DFT results

At the r2SCAN level, sanbornite (barium disilicate) shows a me* of 0.49 m₀.
At the at 0 K, PBEsol level, monoclinic GeB5O7F3 (space group Cc, monoclinic) shows a maximum rij^S of 9.02 pm/V, a max. n³r^S of 44.5 pm/V and a largest clamped electro-optic figure of merit n³r/ε with ε along the field of 5.29 pm/V.
At the PBE level, tetragonal NbAg2KS4 (space group I-42m, tetragonal) (gap: own, wavelength: 589, thickness: 500) shows a computed blueshift of the optical absorption onset from the electronic band gap of 0.02 eV, a computed Kane energy parameter of the lowest vertical band-to-band transition of 1.31 eV, a polarization-dependent absorption edge shift of 0.30 eV, an α(589 nm) of 15.27 per μm and a maximum theoretical power conversion efficiency (PCE) of a solar absorber layer 500 nm thick of 29.7 %.
At the a switching path (energies and Berry phases in r2SCAN+U) level, rhombohedral MnPbLi2F6 (space group R3, rhombohedral) shows an intrinsic coercive electric field Ec of 83.2 MV/cm.
According to r2SCAN, tetragonal FeCePN (space group P4/nmm, tetragonal) has a net magnetic moment μ of 0.00 Bohr magnetons per atom.
According to r2SCAN, tetragonal Sn17Pd17Hf16Li4 (space group I-4, tetragonal) has an average volume per atom of 20.1 Å³/atom.
According to r2SCAN, tetragonal PbBiO2Br (lead bismuth oxybromide) (space group P4mm, tetragonal) has a ρ of 7.08 g/cm^3 and a formation energy ΔEcp relative to the most competing phases of 81 meV/atom.
At the PBEsol level, orthorhombic LuBC (space group Cmcm, orthorhombic) shows a logarithmically averaged phonon energy ħω_log of 36.4 meV and a λ × mean-squared phonon energy of 906 meV².
According to r2SCAN+rVV10, monoclinic MgBaAs2O7 (space group P2_1/c, monoclinic) has a formation energy of -2.22 eV atom⁻¹.
According to r2SCAN, orthorhombic LiSi8 (space group Imm2, orthorhombic) has a highest Γ-point phonon frequency without LO–TO splitting of 489 1/cm, a min. optical phonon freq. of 118 1/cm and a r.m.s. frequency √⟨ω²⟩ of the vibrational modes of 330 1/cm.
At the HSE06+D3 level, trigonal Si4CH3Br (space group P3, trigonal) shows a computed electronic band gap of 1.73 eV.
According to HSE06, orthorhombic PbSrRaF6 (space group Imm2, orthorhombic) (remark: without LO-TO splitting) has a highest phonon wavenumber at q = 0 (without LO–TO splitting) of 313 1/cm.
According to AMSET in r2SCAN with spin-orbit coupling, trigonal Tl2TeO3 (thallium tellurite) (space group P3, trigonal) (temperature: 300, carriers: holes, doping: 19) has a μh (AMSET, 300 K) of 11 cm²/Vs, a Seebeck coefficient calculated with AMSET at room temperature and a hole concentration of 10¹⁹ cm⁻³ of 245 μV/K and a maximum p-type power factor at room temperature from AMSET of 4.4 μW/(cm K²).
According to r2SCAN, tetragonal BiBaRa (space group I4/mmm, tetragonal) has a logarithmic average phonon frequency ω_log in r2SCAN of 5.6 meV and an electron–phonon coupling constant times mean square phonon energy in r2SCAN of 12 meV².
According to r2SCAN, tetragonal TiLaLiO4 (space group P4/nmm, tetragonal) has a formation energy of -3.31 eV atom⁻¹.
According to r2SCAN with spin-orbit coupling, tetragonal HgKAs (space group P4/nmm, tetragonal) has an E_inv (r2SCAN, negative for inverted bands) of 0.11 eV.
At the r2SCAN level, tetragonal TiYGe (space group P4/nmm, tetragonal) shows an rms electron velocity at the Fermi level of 4.18 10⁵ m/s and a maximum-to-minimum plasma frequency ratio of 1.86.
At the r2SCAN+rVV10, for one domain at 0 K level, Na2BiCuBr6 (space group R3) shows a magnitude of d33 along [001] of 15.6 pC/N.
At the the Bethe-Salpeter equation (on r2SCAN's bands, from G0W0's gap) level, orthorhombic PdF4 (palladium tetrafluoride) (space group Fdd2, orthorhombic) (gap: G0W0) shows a computed optical gap (first bright exciton, based on the G₀W₀ band gap) of 1.76 eV.
At the r2SCAN level, cubic HgSi2O4 (space group F-43m, cubic) shows a net magnetic moment μ of 0.00 Bohr magnetons per atom.
At the r2SCAN level, Ni2PtSi (space group I4/mcm) shows a formation energy of -0.49 eV atom⁻¹.
At the PBEsol, quasi-harmonic to first order level, NaCl-type PaAs shows an αL (directional mean, 300 K, PBEsol) of 6.2 ×10⁻⁶ K⁻¹, an average αL (PBEsol, 300–1000 K) of 7.0 ×10⁻⁶ K⁻¹, a GGA-PBEsol mean Grüneisen coefficient at room temperature of 1.32 and a (∂P/∂T)_V at room temperature from PBEsol of 2.31 MPa/K.
At the r2SCAN, from the optical spectrum level, orthorhombic AlGaCa (space group Pnma, orthorhombic) shows a free-carrier plasma energy of 2.88 eV.
At the DD-r2SCANH with spin-orbit coupling level, tetragonal Ga3LiNa2Te6 (space group I-42d, tetragonal) shows a computed electronic band gap of 2.68 eV.
According to r2SCAN+rVV10 with independent particles and HSE06's gap, where absorption reaches 1 per μm, cubic tin tungstate (remark: by direct transitions alone, 0.02 eV above the indirect gap) has an optical absorption edge taken at α = 1 μm⁻¹ of 4.62 eV.
According to r2SCAN, trigonal Mg2SrSb2 (space group P-3m1, trigonal) has a largest principal effective mass of holes of 0.52 m₀, an energy separation between the highest and second-highest valence bands at the VBM k-point of 0.00 eV, a closest approach in energy of the next band to the lowest conduction band in the vicinity of the CBM of 1.12 eV, a minimum VB1–VB2 splitting over states near the VBM of 0.00 eV, a magnitude of the exchange splitting of the conduction band edge of 0.00 eV and an energy separation between the VBM and the opposite-spin valence band edge of 0.00 eV.
At the HSE06 level, rhombohedral HfS2 (hafnium disulfide) (space group R-3m, rhombohedral) shows a computed minimum direct band gap of 2.90 eV.
At the r2SCAN+rVV10 level, CsCuZrSe3 (space group Cmcm) shows a lowest zone-centre optical mode frequency of 32 1/cm and a highest Γ-point phonon frequency including LO–TO splitting of 248 1/cm.
According to PBEsol, rhombohedral Sn3AuSb6 (space group R-3m, rhombohedral) has a ρ of 7.88 g/cm^3 and a DOS at EF of 0.42 per eV per atom.
At the Boltzmann equation in r2SCAN level, Ra2IBrF2 (space group P4mm) (temperature: 300) shows an avg. lattice thermal conductivity (LTC) at room temperature with the r2SCAN meta-GGA of 1.08 W/m·K.
According to r2SCAN, KNaAu (space group Fmmm) has a formation energy of -0.21 eV atom⁻¹.
At the r2SCAN level, hexagonal Ni2La2I (space group P-6m2, hexagonal) shows a net magnetic moment μ of 0.00 Bohr magnetons per atom.